Simulation summary

| Compound | Space group | System | Theory | Remark | Result |
|---|---|---|---|---|---|
| triclinic Cd2Mg4Se5Te | P1 | - | GGA-PBEsol | - | unit-cell parameter a 7.418 Å; b 7.420 Å; c-axis length 7.429 Å; D_calc 4.199 g/cm^3; average nearest-neighbor distance ⟨dNN⟩ 2.595 Å; shortest Mg–neighbor distance in the first coordination shell 2.557 Å |
| monoclinic AgCdIn2Sr2 | Cm | - | HSE12s | - | calculated Eg 0.00 eV |
| tetragonal Ge2NiPd2Ru | P-4m2 | ε_[001] = +1.5%, uniaxial | PET-OMat-S (machine-learned potential) | - | lowest zone-center optical phonon frequency (negative if imaginary) 71.36 1/cm |
| tetragonal Ca2OSnSr | P4/mmm | - | SCAN+rVV10 | - | formation energy per atom -1.78 eV atom⁻¹ |
| tetragonal CuHg2InSe4 | I-4 | - | GGA-PBEsol | without LO-TO splitting | highest optical phonon frequency at Γ 209 1/cm |
| tetragonal GaIrLa2Sb | P4/mmm | - | r²SCAN | - | D_calc 7.508 g/cm^3; average nearest-neighbor distance ⟨dNN⟩ 2.790 Å; unit-cell parameter a 5.552 Å; c-axis length 4.747 Å; mean bond length between the Ir site and its 2 nearest neighbours 2.373 Å |
| orthorhombic K2NaS2SbSe2 | Fmm2 | - | GGA-PBEsol | - | B0 18 GPa |
| monoclinic AsNa2O4Y | P2/m | - | optB86b-vdW | - | formation energy per atom -2.18 eV atom⁻¹ |
| hexagonal AgAuIn2O4 | P-6m2 | at 4 GPa | LDA | - | density of states within about 0.2 eV of the Fermi energy 0.119 states/eV per atom |
| YLuO3 | R32 | - | r2SCAN+D3(BJ)-ATM | doubtful | mh* (harmonic average over directions) 1.788 mₑ |
| rhombohedral KS2Tb | R-3m | - | CAM-B3LYP | - | magnetic moment 1.50 μB/atom |
| orthorhombic CdLa3Zn | Cmcm | - | r2SCAN+SOC | - | formation energy per atom -0.26 eV atom⁻¹ |
| trigonal AgIn3La2 | P3m1 | - | r2SCAN+SOC | - | formation energy per atom -0.64 eV atom⁻¹ |
| tetragonal IrPtRh2 | I4/mmm | - | r²SCAN | - | formation energy per atom -0.02 eV atom⁻¹ |
| ZrZnCuIn | F-43m | - | GGA-PBEsol | - | B0 116 GPa |
| Mg3CdTe4 | P-43m | -1% uniaxial strain along [111] | GGA-PBEsol | - | lowest zone-center optical phonon frequency (negative if imaginary) 38.89 1/cm; κl,avg (300 K) 5.255 W m-1 K-1; in-plane (⊥ c) lattice thermal conductivity at 300 K 5.299 W m-1 K-1; phonon thermal conductivity along the c-axis at 300 K 5.169 W m-1 K-1; mean κ_lat of the monoisotopic crystal at T = 300 K 5.354 W m-1 K-1 |
| rhombohedral Al2N5Sc2Y | R3m | under biaxial strain of -1.5% in the (0001) plane | r²SCAN | without LO-TO splitting | highest optical phonon frequency at Γ 740 1/cm |
| rhombohedral Pb2S3SeSn2 | R3m | - | PET-OMAD-S (machine-learned potential) | - | formation energy per atom -0.50 eV atom⁻¹ |
| trigonal KRhTe2 | P-3m1 | - | r²SCAN | - | average electron effective mass 0.28 mₑ |
| rhombohedral C7Si | R3m | - | r²SCAN | - | volume 6.8 Å3/atom |
| double perovskite Ba2ScTaO6 | Fm-3m | - | GGA-PBEsol | - | Poisson's ratio from the Hill-averaged bulk and shear moduli 0.244; polycrystalline P-wave velocity 6.425 km/s; isotropic aggregate VS 3.736 km/s; θD from the mean sound velocity 514.8 K |
| monoclinic Ga2Li2STe3 | C2 | - | GGA-PBEsol | - | isotropic aggregate VS 1.825 km/s; θD from the mean sound velocity 203.5 K |
| orthorhombic Ga4Pt2ScSr | Amm2 | - | HSE06 | doubtful: it includes the strain energy of another functional's geometry | formation energy per atom -0.83 eV atom⁻¹ |
| ZnZrO3 | R-3 | - | DSH | - | calculated smallest direct gap 6.726 eV |